{"compound": "missing O atom near the interface of amorphous HfO2 with amorphous SiO2", "system": "distance to interface 1 = 0.3 Å, in a-HfO2, nearest neighbors 1 × Hf, 1 × Si", "method": "r2SCAN meta-GGA", "remark": "one site in one model; a metastable level in HSE06; the same calculation in HSE06 missed its lab check", "(+1/0) charge transition level above the VBM of amorphous HfO2 [eV]": 1.65}
{"compound": "missing O atom near the interface of amorphous HfO2 with amorphous Al2O3", "system": "at a depth of 5.1 Å in amorphous Al2O3 from interface 2, 3-fold coordinated by Al", "method": "HISS", "remark": "one site in one model; a metastable level in HSE06; not converged with the cell's size; the same calculation in HSE06 missed its lab check", "(+1/0) charge transition level above the VBM of amorphous HfO2 [eV]": 4.03}